Ti diffusion along the Σ5 (210)[001] symmetric tilt grain boundary in fcc Cu was studied in r²SCAN (remark: this method missed its lab check), where its segregation energy from its most stable site in bulk Cu (negative if bound) equals -0.39 eV.